Calculated properties

r²SCAN run on InGaZnO4 (amorphous), O atom (bonded to 3 In; 3.19 Å from the defect) at interstitial H (charge -1; as a hydroxyl; nearest metals Zn at 2.6 Å, Ga at 2.7 Å, In at 2.7 Å, Zn at 2.8 Å and Ga at 2.8 Å) (remark: not checked against measurements; a learned potential made the glass; metals trap two of the electrons, and in HSE06 such forms are almost never as stable as charge +1; without the cell's charged background, about 0.2 eV higher per unit of positive charge; with the core hole its sign may differ) finished: initial-state ΔBE(O 1s) vs. the O mean in the defect-free film = 0.03 eV, initial-state chemical shift of the O 1s XPS binding energy from the same atom's defect-free value = -0.11 eV